Task: estimate the r2SCAN meta-GGA result for a neutral vanadium-on-Hf antisite defect (site 1 of 2) in C5Hf4V (space group I4/mmm) (50 atoms per supercell).
Answer: average outward breathing displacement of the defect's nearest neighbours -0.064 Å and maximum atomic displacement in the host lattice 0.235 Å

Q: What does DFT (PBEsol) give for a neutral missing Ag atom (v(Ag)) in AgSe3Sn2Te (space group R-3m) (28 atoms per supercell)?
A: The average outward breathing displacement of the defect's nearest neighbours is -0.085 Å and the maximum atomic displacement in the host lattice is 0.162 Å.

Task: estimate the r2SCAN meta-GGA result for a neutral missing Pb atom (v(Pb)) (site 1 of 2) in NiO6Pb2Pt (space group R3) (40 atoms per supercell) (remark: not the ground state).
Answer: average outward breathing displacement of the defect's nearest neighbours 0.227 Å and maximum atomic displacement in the host lattice 0.375 Å

Task: estimate the r2SCAN meta-GGA result for a neutral missing N atom (v(N)) (next to 2 Co) in Ca2CoCuN2 (space group Pmmm) (24 atoms per supercell).
Answer: average outward breathing displacement of the defect's nearest neighbours -0.067 Å and maximum atomic displacement in the host lattice 0.068 Å

Q: What does r2SCAN meta-GGA give for a neutral B-on-P antisite defect (B(P)) (site 2 of 6) in B5GaP6 (space group Cm) (24 atoms per supercell) (remark: doubtful: the result may have an error that comes from the set-up or the analysis)?
A: The average outward breathing displacement of the defect's nearest neighbours is -0.145 Å.

Q: What does DFT (PBEsol) give for a neutral Ga-on-Ni antisite defect (Ga(Ni)) in Fe2GaNi inverse Heusler alloy (32 atoms per supercell)?
A: The average outward breathing displacement of the defect's nearest neighbours is 0.049 Å and the maximum atomic displacement in the host lattice is 0.085 Å.

Task: estimate the r2SCAN meta-GGA result for a neutral Mo vacancy (next to 3 C and 3 N) in NbMo3C2N2 (space group P-6m2) (32-atom cell).
Answer: average outward breathing displacement of the defect's nearest neighbours 0.035 Å and maximum atomic displacement in the host lattice 0.139 Å

Q: What does DFT (PBEsol) give for a neutral missing Ga atom (v(Ga)) (site 2 of 3) in AlGa5N6 (space group C222) (24 atoms per supercell)?
A: The average outward breathing displacement of the defect's nearest neighbours is 0.285 Å and the maximum atomic displacement in the host lattice is 0.292 Å.

Task: estimate the r2SCAN meta-GGA result for a neutral missing Sc atom (v(Sc)) in Fe3IrSc2 (space group R-3m) (24 atoms per supercell).
Answer: average outward breathing displacement of the defect's nearest neighbours -0.015 Å and maximum atomic displacement in the host lattice 0.186 Å

Q: What does r2SCAN meta-GGA give for a neutral missing O atom (v(O)) (site 2 of 4) in monoclinic KLuO8W2 (24 atoms per supercell)?
A: The average outward breathing displacement of the defect's nearest neighbours is 0.182 Å and the maximum atomic displacement in the host lattice is 0.323 Å.

Task: estimate the r2SCAN meta-GGA result for a neutral missing Mg atom (v(Mg)) (next to 6 Mg and 8 Rh) in Mg3Rh4Ti (space group R-3m) (32 atoms per supercell).
Answer: average outward breathing displacement of the defect's nearest neighbours -0.032 Å and maximum atomic displacement in the host lattice 0.045 Å

Q: What does r2SCAN meta-GGA give for a neutral missing Zn atom (v(Zn)) (site 5 of 5) in ordered ZnSe0.6Te0.4 (space group R3m) (40 atoms per supercell)?
A: The average outward breathing displacement of the defect's nearest neighbours is -0.104 Å and the maximum atomic displacement in the host lattice is 0.261 Å.

Q: What does r²SCAN+D3(BJ) give for a neutral Se-on-S antisite (site 3 of 4) in Zr2TiS4Se2 (space group Cm) (36-atom cell)?
A: The average outward breathing displacement of the defect's nearest neighbours is 0.033 Å and the maximum atomic displacement in the host lattice is 0.042 Å.

Task: estimate the r2SCAN meta-GGA result for a neutral Mg-on-Al antisite in CaMg8Al4 (space group C2/m) (26-atom cell).
Answer: average outward breathing displacement of the defect's nearest neighbours 0.040 Å and maximum atomic displacement in the host lattice 0.053 Å

Task: estimate the r2SCAN meta-GGA result for a neutral missing Te atom (v(Te)) in Ag3BaTe3 (space group R-3) (28 atoms per supercell).
Answer: average outward breathing displacement of the defect's nearest neighbours 0.842 Å and maximum atomic displacement in the host lattice 1.078 Å

Task: estimate the r2SCAN meta-GGA result for a neutral missing Ba atom (v(Ba)) (18-fold site) in Ba3Cu3Si2 (space group R-3m) (32 atoms per supercell).
Answer: average outward breathing displacement of the defect's nearest neighbours 0.022 Å and maximum atomic displacement in the host lattice 0.340 Å